r2SCAN ΔSCF on HSE06 geometries run on model 2 of an amorphous SiO₂ film on amorphous InGaZnO₄, Zn atom (bonded to 5 O at 1.96 to 2.21 Å; 5.1 Å into the amorphous InGaZnO4 from the interface) in a stack (remark: atoms' shifts narrowly missed their lab check; one small model of the interface) finished: Zn 2p core-level shift with respect to the mean binding energy in the a-InGaZnO₄ interior = -0.18 eV
rev-vdW-DF2 run on Rh(CH₂CHCH₂)₃ adsorbed on Rh(111) with a precoverage of 5.7 NH nm⁻², slab cell with a surface area of 1.57 nm² (remark: this method missed its lab check on clean surfaces; it may split as it lands; it binds differently on the clean surface) finished: change in adsorption energy relative to the clean surface (positive = weaker binding) = 0.56 eV